Calculated properties

- Ti6PdGaN2 (space group Amm2), (001) surface, slab: large: r2SCAN meta-GGA OH adsorption energy using the regularized-restored SCAN (r²SCAN) functional -2.719 eV
- Nb4GaB (niobium gallium boride) (space group P4/mcc, No. 124): r2SCAN meta-GGA (remark: −2.23 eV and −2.33 eV on other faces) OH adsorption energy using the regularized-restored SCAN (r²SCAN) functional -1.939 eV
- Y3Mg2Cu3 (space group P63/mcm), (0001) surface: r2SCAN meta-GGA OH adsorption energy using the regularized-restored SCAN (r²SCAN) functional -2.91 eV, E_ads(Cl) from r2SCAN -3.30 eV, E_ads(Cl) − E_ads(OH) (r²SCAN) -0.391 eV
- intermetallic Pd2AgBi (space group Fm-3m, No. 225), (110) surface plane: r2SCAN meta-GGA OH adsorption energy using the regularized-restored SCAN (r²SCAN) functional 0.35 eV, OOH adsorption energy using the regularized-restored SCAN (r²SCAN) functional 3.81 eV, r2SCAN adsorption energy difference (OH minus OOH) -3.463 eV
- Na2PtTe2 (sodium platinum telluride) (space group Cmc21, No. 36), (010) surface plane: r2SCAN meta-GGA OH adsorption energy using the regularized-restored SCAN (r²SCAN) functional -0.52 eV, OOH adsorption energy using the regularized-restored SCAN (r²SCAN) functional 2.87 eV, r2SCAN adsorption energy difference (OH minus OOH) -3.388 eV
- titanium silicon carbide (Ti3SiC2) (space group P63/mmc, No. 194), (10-10) surface plane, slab: large: r2SCAN meta-GGA OH adsorption energy using the regularized-restored SCAN (r²SCAN) functional -1.20 eV, H2O adsorption energy using the regularized-restored SCAN (r²SCAN) functional -0.88 eV, r2SCAN adsorption energy difference (OH minus H2O) -0.32 eV
- ordered Zr0.5Ti0.5N (space group P4/mmm, No. 123), (110) surface plane: r2SCAN meta-GGA OH adsorption energy using the regularized-restored SCAN (r²SCAN) functional -1.793 eV
- intermetallic Ni2Zn13 (space group P-1, No. 2): r2SCAN meta-GGA (remark: −0.65 eV on another face) OH adsorption energy using the regularized-restored SCAN (r²SCAN) functional -0.87 eV